- RbCdSbBr3Cl3 [P1]: r2SCAN formation enthalpy -1.32 eV/atom
- Y2C [Cmcm]: HSE06 computed electronic band gap 0.00 eV [experimental value: Y2C (R-3m): band gap = 0 eV (metallic, no gap)]
- RuB [I4_1md]: BEEF-vdW (ρλ)_ab 9.856 10⁻¹⁶ Ω m², ρ0 × λ (∥ c) 10.63 10⁻¹⁶ Ω m²
- InGa2AlO6 [R-3], at 10 GPa: HSE06 computed electronic band gap 4.78 eV
- Y2CoNiB2N2 [P-4m2]: TPSS density of states within about 0.2 eV of the Fermi energy 0.353 states/eV per atom
- Ti3InN [Pm-3m]: LDA lowest zone-center optical phonon frequency (negative if imaginary) 171.9 cm^-1
- Ga3AlP2Sb2 [Cmm2]: r2SCAN (remark: doubtful) electron effective mass m* 0.17 m_0
- Si3GeTe4I4 [P1]: r2SCAN+D3(BJ) atomic volume 35.9 Å3/atom
- GeIrF6 [R-3]: PBEsol (remark: doubtful) cell length a 5.168 Å, average of the 6 shortest interatomic distances from the Ge site 2.147 Å
- YScSi [P4/nmm]: mBEEF atomic volume 23.0 Å3/atom
- CdAl2 [Fm-3m]: PET-OMat-S (machine-learned potential) isotropic shear modulus μ (Hill approximation) 5.16 GPa, Young's modulus (Voigt–Reuss–Hill average) 15.01 GPa, elastic stiffness constant C11 57.98 GPa, elastic stiffness constant C12 55.86 GPa, elastic stiffness constant C44 12.56 GPa, VRH Poisson's ratio 0.456
- tetragonal BaNi2As2 [I4/mmm]: rSCAN formation enthalpy -0.75 eV/atom